DFT results

Q: What does anisotropic Eliashberg theory in r²SCAN give for TiV3Ge2Si6 (space group C222) (spin-orbit: if heavy)?
A: The anisotropic Eliashberg T$_{c}$ (r2SCAN, with any spin-orbit correction) is 0.0 K.

Task: estimate the r²SCAN result for triclinic Ga$_{3}$Si$_{6}$P$_{3}$N$_{16}$ (space group P1).
Answer: theoretical density 3.84 g/cm³, energy above the lowest-energy combination of other phases 48 meV/atom and cohesive energy of the solid 5.32 eV per atom

Task: estimate the r²SCAN, from the Fermi surface result for PaTcGe (space group P-62m).
Answer: directionally averaged Drude plasma energy 2.47 eV

Q: What does r²SCAN give for orthorhombic Cs$_{4}$Zn$_{2}$PbSn (space group Pmmn) (temperature: 300)?
A: The phonon thermal conductivity along the c axis at 300 K from r2SCAN Boltzmann transport calculations is 0.34 W m⁻¹ K⁻¹.